Compound & System & Theory & Remark & ¹⁷O quadrupole coupling constant (C_Q) [MHz] \\
\hline
low-density a-InGaZnO$_{4}$ model with ρ = 5.53 g·cm⁻³ & O atom (bonded to 2 In and 1 Ga; 3.34 Å from the defect) at interstitial H (charge -1; as a hydroxyl; nearest metals Zn at 2.3 Å, In at 2.6 Å, Zn at 2.9 Å, In at 2.9 Å and Ga at 2.9 Å) & LAK on r2SCAN geometries & such values missed their lab check; a learned potential made the glass; metals trap two of the electrons, and in HSE06 such forms are almost never as stable as charge +1 & 4.58 \\